Computed values

1. Si2Cl6/α-quartz SiO2(0001), geminal silanol density 9.7 nm⁻², intact molecule, surface coverage 0.70 nm^-2: RPBE-D3//r2SCAN+rVV10 (remark: the same calculation in r2SCAN+rVV10 missed its lab check) binding energy to the surface (negative if bound) -0.42 eV
2. gas-phase reaction e + OsO3F2 → OsO3F + F⁺ + 2e: r2SCAN-D4//ωB97X-D3(BJ) (remark: not checked against measurements) thermochemical threshold at 0 K 20.91 eV
3. gas-phase reaction Cr(CO)5(N2) → Cr(CO)5 + N2: PBE0-D3(BJ) (remark: this method missed its lab check) BDE_298 93.9 kJ mol⁻¹, reaction entropy at 298 K and 1 bar 149 J/(mol K)
4. amorphous Ga-Zn oxide (Ga:Zn = 5:1), Zn atom (neighbours O at 1.94, 1.98, 2.10, 2.10 and 2.36 Å; nearest metal Ga at 2.81 Å; 7.09 Å from the defect) at an O vacancy holding one H (charge 0; as H on metal; the missing O was bonded to 3 Ga; nearest metals Ga at 1.7 Å, Ga at 1.8 Å, Ga at 2.4 Å, Ga at 3.4 Å and Ga at 3.7 Å): r²SCAN (remark: a learned potential made the glass; this form is never the stable one in HSE06) s contribution to the local spin moment in the PAW sphere 0.002 electrons, atomic p spin population (PAW sphere) 0.002 electrons, d-projected spin population within the atomic PAW sphere 0.004 electrons
5. non-crystalline In-Ga oxide of metal composition In:Ga = 2:1, O atom (bonded to 1 In and 2 Ga at 1.92 to 2.13 Å), undefected host, quenched structure no. 2: r²SCAN (remark: such values missed their lab check; a learned potential made the glass) ¹⁷O quadrupolar coupling constant C_Q -3.49 MHz, electric-field-gradient (EFG) asymmetry η 0.85
6. Pca2₁ Hf0.5Zr0.5O2 with an uncompensated oxygen-vacancy concentration of 1.56% of the O sublattice, fully relaxed, one Hf16Zr16O63 special quasirandom structure (SQS), single-domain, x_1 along the long axis and x_3 along P, with P referenced to fluorite: r²SCAN (remark: not checked against measurements) stiffness coefficient C11 371 GPa, stiffness coefficient C22 395 GPa, stiffness coefficient C33 378 GPa, stiffness coefficient C23 126 GPa, stiffness coefficient C13 108 GPa, stiffness coefficient C12 144 GPa
7. SiH3(NiPr2) adsorbed on the hydroxylated (-111) surface of monoclinic HfO2 carrying 2.3 terminal OH, 2.3 bridging OH and 2.3 H2O per nm², intact molecule, surface coverage 0.76 nm^-2: r2SCAN+rVV10 shortest H(adsorbate)-Hf(surface) bond length 2.26 angstrom, largest Si-H bond length change, adsorbed minus free molecule 0.032 angstrom, largest Si-N bond length change, adsorbed minus free molecule -0.011 angstrom
8. amorphous gallium zinc oxide (Ga:Zn = 2:1 in atomic ratio) with interstitial oxygen, site whose relaxed geometry at charge 0 is a peroxide anion, cation neighbors Ga at 1.85 and 1.97 Å for one O, Zn at 2.03 Å and Ga at 2.13 Å for its partner: HSE06 (relaxed in HSE06) (remark: a learned potential made the glass; not checked against measurements, and a related check on crystals missed; the RPA puts such levels lower in energy; one site in one model) (-2/0) charge transition level below the CBM 1.49 eV
9. clean W(110), reaction [C5H7O2]* + MoCl5 → Cl* + [C5H7O2]MoCl4* at a full inhibitor layer of acetylacetone (enol) (bound by Hacac → C5H7O2* + ½ H2; 2.7 per nm²), simulation cell cross-section 1.48 nm²: r2SCAN+rVV10 (remark: not checked against measurements; other bonds change too) ΔE, separated reactants → adsorbed products -2.00 eV
10. gas-phase reaction BiMe2(NHMe) → BiMe2 + NHMe: PBE0-D3(BJ) reactant Bi-N distance to the leaving group 2.146 angstrom, Σ(Wiberg-Mayer bond orders) to the leaving ligand 0.86, inverse compliance constant of the breaking bond 208 N/m, Bader charge of the leaving ligand in the reactant -0.48 e, De (frozen fragment geometries) 221 kJ mol⁻¹
11. GaN, Mo(i) defect, lowest-energy structure taken separately for each charge: r²SCAN (remark: not checked against measurements) minimum eigenvalue of the elastic dipole tensor P(q = +2), electron chemical potential at the VBM (positive for a defect that expands the host) 16.8 eV, elastic dipole tensor, middle principal component, q = +2, EF at VBM, positive if the defect expands the lattice 23.6 eV, largest elastic dipole eigenvalue at charge +2, Fermi energy at the valence-band maximum (positive if the lattice expands) 29.3 eV
12. a Si dangling bond (backed by two C and one N) near the interface of nitrided SiO2 on 4H-SiC(11-20), 0.6 Å into the 4H-SiC from interface 1, total charge +1, reaction: among the atoms of Si-H, a step that forms C-H: r2SCAN + harmonic transition-state theory (remark: one path at one site in one model; a more direct path may be much lower; the end is hardly a minimum; the end differs between HSE06 and r2SCAN; only H's modes are counted, with one too many at the saddle; no tunnelling; the same calculation in HSE06 missed its lab check) KIE (kH/kD) of the reverse reaction at 125 °C 1.0, KIE (kH/kD) of the reverse reaction at 400 °C 1.0
13. amorphous InGaZnO4 of low density (5.24 g/cm³), metal atom (of those within 4 Å) whose 1s level changes most at interstitial H (charge +1): HSE06 on r2SCAN geometries (remark: such values missed their lab check; a learned potential made the glass; some sites include a lasting rearrangement of the glass) arithmetic mean of the unsigned ⁶⁷Zn quadrupole couplings C_Q (eQV_zz/h) at 14 such zinc sites 33.1 MHz, minimum absolute nuclear quadrupole coupling constant C_Q of zinc-67 among 14 sites where that atom is zinc 13.3 MHz, largest absolute ⁶⁷Zn quadrupole coupling constant C_Q among 14 sites occupied by Zn 51.3 MHz, 1σ scatter of absolute ⁶⁷Zn C_Q values over 14 sites occupied by Zn 11.9 MHz, size of the quadrupole coupling C_Q of ⁶⁷Zn (mean over the 4 sites where it's bonded to 3 O) 49.1 MHz, size of the quadrupole coupling C_Q of ⁶⁷Zn (mean over the 10 sites where it's bonded to 4 O) 26.7 MHz
14. surface reaction pentane-2,4-dionate(a) → CH3CCHC(CH3)O(a) + O(a) over Al/Ir-terminated IrAl(110), acac: acetylacetonate: rev-vdW-DF2 (remark: this method missed its lab check) forward barrier Ea,fwd, referenced to the adsorbed reactant 0.33 eV
15. H-covered Si(001)-2×1 with rebonded SB steps, reaction SiCl2(g) + H* → SiHCl2* (insertion in a surface bond) at a surface Si atom that is rebonded to a step, 4.73 nm² cell: transition-state theory on HSE06-D3(BJ)//r2SCAN+rVV10 (remark: not checked against measurements) log rate (base 10, s⁻¹ per free site) with the gas at 1 Torr as the initial state, at 400 °C 2.2, log rate (base 10, s⁻¹ per free site) with the gas at 1 Torr as the initial state, at 600 °C 2.1, log rate (base 10, s⁻¹ per free site) with the gas at 1 Torr as the initial state, at 800 °C 2.1, log rate (base 10, s⁻¹ per free site) with the gas at 1 Torr as the initial state, at 1000 °C 2.1, log10(k/s⁻¹) from the adsorbed state at 400 °C 6.1, log10(k/s⁻¹) from the adsorbed state at 600 °C 7.5
16. Rh adatom on substrate-free graphene with a nanopore of four missing atoms (one C and its three nearest neighbours): rev-vdW-DF2 on r2SCAN+rVV10 geometries (remark: the same calculation in r2SCAN+rVV10 missed its lab check) Eb at the lowest-energy site, relative to the free atom (positive = bound) 5.39 eV, energy relative to an adatom on the pristine sheet at its deepest site -3.62 eV
17. reaction Ru(C2H5)Cp(CO)2(g) + 2 H2(g) → Ru(s) + 7/2 C2H4(g) + 2 CO(g): r2SCAN+rVV10//rev-vdW-DF2 (remark: this method missed its lab check, putting depositions too far uphill) electronic contribution to the reaction energy 2.76 eV, free energy of reaction, ΔGr, at 200 °C and a partial pressure of 1 bar for each gas 0.68 eV, free energy of reaction, ΔGr, at 300 °C and a partial pressure of 1 bar for each gas 0.24 eV, free energy of reaction, ΔGr, at 400 °C and a partial pressure of 1 bar for each gas -0.19 eV
18. the aqueous cleavage of the Si-N bond of Si(NH2)F2-NHSiH3 (a cluster model of silicon nitride) by HF2⁻, 3 further explicit waters, etchant at 1 mol/L, associative path: ωB97M-V/SMD//B3LYP-D4 (remark: this method missed its lab check; ωB97M-V's Si-N barriers are far below those from measured etch rates) largest free energy barrier at 25 °C measured from the reactants or any preceding minimum 32.9 kJ mol⁻¹, log10 of the Eyring rate constant per bond (s⁻¹) at 25 °C and 1 M etchant 7.0
19. gaseous TeMeCl, name: chloro(methyl)tellurium: binary-encounter-Bethe (BEB) theory on Hartree-Fock orbitals with an ωB97M-V threshold (remark: not checked against measurements) maximum total electron-impact ionization cross section 11.3 Å², peak position of the electron-impact ionization cross section 62 eV
20. MgO, P(Mg) defect, μi = μi(pure element) for every species: r2SCAN with HSE06 band edges (remark: an unsure finite-size correction; not checked against measurements) midgap formation energy 5.92 eV, favored charge state for the Fermi level at the gap center 3 e
21. gas-phase dissociation Sn(OH)(OiPr) → Sn(OH) + OiPr: ωB97M-V//ωB97X-D3(BJ) (remark: not checked against measurements) BDE at 0 K 3.56 eV
22. 2H-WS2, C(i) defect: DD-RSH-CAM (remark: a lower state may be missing; this method missed its lab check on levels) emission bandwidth at 300 K for electron capture by a center of charge 0 0.39 eV
23. gaseous CoCp(CO)2, name: dicarbonyl(cyclopentadienyl)cobalt: r2SCAN-D4//ωB97X-D3(BJ) (remark: not checked against measurements; the double hybrid and the other functionals disagree) adiabatic electron affinity 0.64 eV, first VDE of the corresponding monoanion 1.25 eV
24. cristobalite-like GeSe2 (I-42d), Cl(Se) defect, μi = μi(pure element) for every species: rev-vdW-DF2 with HSE06 band edges (remark: not checked against measurements) midgap formation energy -0.12 eV, favored charge state for the Fermi level at the gap center 1 e
25. Hf0.5Zr0.5O2, tetragonal, S.G. P42/nmc, 37.5% of cation sites occupied by Sn, 0 GPa, Sn12Hf10Zr10O64 quasirandom supercell, single configuration: PBEsol (remark: not checked against measurements) smallest pseudocubic lattice constant 5.065 angstrom, intermediate pseudocubic lattice constant 5.067 angstrom, max(apc, bpc, cpc) 5.335 angstrom
26. amorphous TiO2 with 4.1×10¹⁴ OH/cm², reaction Ru(chd)(CO)3 → Ru(chd)(CO)2* + CO (Ru(chd)(CO)3 = tricarbonyl(1,3-cyclohexadiene)ruthenium), simulation cell cross-section 1.46 nm²: r2SCAN+rVV10 (remark: not checked against measurements; one patch of a glass that a learned potential made) ΔE, separated reactants → adsorbed products 0.31 eV, ΔE_rxn (separated reactants → separated products) 0.55 eV, byproduct desorption energy, E_des 0.24 eV
27. NiAl (Pm-3m), shear plane (123), shear direction [11-1], remaining stresses zero: r²SCAN minimum Ni–Ni distance at maximum stress among atoms that are neighbors in the unstrained crystal 2.58 angstrom, longest Ni–Ni bond length at peak stress (bonds as defined in the unstrained crystal) 3.42 angstrom, minimum Al–Al distance at maximum stress among atoms that are neighbors in the unstrained crystal 2.58 angstrom, longest Al–Al bond length at peak stress (bonds as defined in the unstrained crystal) 3.42 angstrom, shortest interatomic distance d(Ni–Al) at the highest stress for pairs that were neighbours before straining 2.48 angstrom, maximum Ni–Al bond length at peak stress (bonds as defined in the unstrained crystal) 2.70 angstrom
28. monoclinic (P21/c) ZrO2 with Ce on 6.25% of the cation sites, clamped to the polar phase's (001) plane at +1% biaxial strain, in its own lowest orientation, one quasi-random Zr30Ce2O64 cell: PBEsol (remark: not checked against measurements) energy relative to the polar o-phase (Pca2_1) film -38.9 meV per formula unit
29. isolated Re adatom on free-standing graphene containing a Stone-Wales defect, saddle-point geometry for through-sheet diffusion: r2SCAN+rVV10 distance of the atom from the monolayer mid-plane 1.26 angstrom, QTAIM charge of Re 1.09 e, Hirshfeld magnetic moment of Re 0.92 μB, total spin moment M_tot 1 μB, shortest Re-C distance 1.98 angstrom, deformation energy, E_def, of the 2D sheet 7.43 eV
30. Zn-Hf co-doped wurtzite AlN with 16.7% Zn and 16.7% Hf on the cation sites, (0001) film, biaxial strain ε = +2%, one quasi-random cation arrangement in an Al32Zn8Hf8N48 cell: r²SCAN (remark: not checked against measurements) basal-plane static dielectric constant at fixed strain 9.90, static k value along c at fixed strain 14.10
31. H interstitial in 1:2:1 (In:Ga:Zn) amorphous In-Ga-Zn oxide, site-averaged, Fermi level at the conduction band minimum (n-type limit), ½H2 reference: r²SCAN (remark: a learned potential made the glass; not checked against measurements) defect formation energy, q = +1 -0.67 eV, formation energy in charge state -1 (hydride configurations only for charge -1) 0.99 eV
32. TiSi2 (Fddd), unsupported (001) film with a thickness of 1.7 nm, made, a < b < c setting, 8 atomic layers thick, ordered H adlayer on the top surface at 5.1 atoms/nm², T = 300 K, transport along [100]: RPBE on rescaled r2SCAN geometries (remark: not checked against measurements) ballistic conductance divided by width (Gb/W) 10.6 G₀/nm, area-normalized ballistic conductance 0.476 ×10¹⁵ S/m², ballistic conductance per area normalized to the bulk value 0.721, conductivity relative to bulk at the same constant relaxation time 0.517, ballistic conductance ratio G/G_clean (same crystallographic direction) 0.895